Calculated properties

When In_{Si}-Fe_{i} in Si (charge +1, spin 2, about Cs symmetry, nucleus: In with 4 Si at 2.50 to 2.65 Å and 1 Fe at 2.77 Å, part of the defect, 2.77 Å from the atom with the most spin) is calculated with HSE06, the Voronoi spin population of the atom is 0.086 electrons, the s contribution to the site's PAW-sphere spin magnetisation is 0.001 electrons, the site-projected net spin of p character (PAW sphere) is 0.091 electrons and the atomic d spin population ρ_d (PAW sphere) is 0.008 electrons.